Computed values

r2SCAN with spin–orbit coupling gives orthorhombic Sr4MgSi2N6 (space group Fddd) a spin splitting of the valence band of 0.00 meV, a VB spin-splitting coefficient α of 0.00 eV Å, a conduction-band spin splitting Δc of 0.00 meV and a spin-splitting parameter α of the conduction band of 0.00 eV Å.
r2SCAN+rVV10 predicts that monoclinic Cs3Sr2US6 (space group C2/m) has a me* at 11° from [10−1] of 3.8 m0, an electron effective mass along b of 8.3 m0 and a me* at 4° from [101] of 9.7 m0.
r²SCAN gives tetragonal MoNi5Cu2 (space group I4/mmm) a dNN(Ni–Cu) of 2.49 Å, a dNN(Mo–Ni) of 2.50 Å and a first-neighbor distance r(Ni–Ni) of 2.50 Å.
r²SCAN gives Ta3Mo2Mn (space group Cmmm) a number of electrons in occupied 5d states per Ta atom of 3.9, a band center ε_5d − EF of occupied Ta states of -2.30 eV, a number of electrons in occupied 4d states per Mo atom of 5.4, a band center ε_4d − EF of occupied Mo states of -2.17 eV, a number of electrons in occupied 3d states per Mn atom of 5.9 and a band center ε_3d − EF of occupied Mn states of -1.55 eV.
r²SCAN predicts that tetragonal Ni4RhPt (space group P4/mmm) has a CIE 1976 lightness of 87, a CIELAB red-green coordinate a* of 2, a CIELAB b* (+ yellow, − blue) of 1 and a CIELAB chroma of 2.
r²SCAN predicts that tetragonal ZrIn (space group P4/mmm) has an unsigned quadrupole coupling constant (QCC) of In of 277 MHz and a highest-frequency In NQR line of 46.2 MHz.
HSE gives moganite-type aluminium orthophosphate a theoretical lowest direct bandgap of 7.77 eV and a theoretical band gap including spin-orbit coupling of 7.71 eV. In experiments on AlPO4 (phase not stated), the optical gap is 8.1 eV.
r²SCAN predicts that tetragonal Ca6Al2N (space group I4/mmm) has a σ_abs/V for a small spherical nanoparticle in water at λ = 400–700 nm of 24 μm²/μm³ and a σ_abs/V for a small spherical nanoparticle in water at λ = 700–1350 nm of 9.3 μm²/μm³.
r²SCAN predicts that orthorhombic Sc2RhPd5 (space group Pbam) has a plasma energy of 3.85 eV, an rms Fermi velocity ⟨v_F²⟩^(1/2) of 3.36 ×10⁵ m/s, a resistivity–mean free path product (ρλ) of 12.3 ×10⁻¹⁶ Ω m², a smallest intraband plasma frequency of 3.51 eV, a highest plasma frequency ωp in any direction of 4.31 eV and a product of bulk resistivity and mean free path (ρ0λ) along the optimal axis of 9.74 ×10⁻¹⁶ Ω m².
r²SCAN predicts that trigonal CaMgCu2Ge2 (space group P-3m1) has a reflectivity at 450 nm of 42 %, a reflectivity at 550 nm of 36 %, a reflectivity at 633 nm of 34 % and a reflectivity at 650 nm of 39 %.
r²SCAN gives tetragonal Zr5Co4Pt (space group P4/mmm) a plasma energy of 3.62 eV, an rms Fermi velocity ⟨v_F²⟩^(1/2) of 3.31 ×10⁵ m/s, a resistivity–mean free path product (ρλ) of 13.9 ×10⁻¹⁶ Ω m², a smallest intraband plasma frequency of 2.04 eV, a highest plasma frequency ωp in any direction of 4.19 eV and a product of bulk resistivity and mean free path (ρ0λ) along the optimal axis of 10.4 ×10⁻¹⁶ Ω m².
r2SCAN+rVV10 gives triclinic C15H14CoN2O4 (space group P-1) a VB1–VB2 splitting in the spin channel of the VBM of 0.00 eV.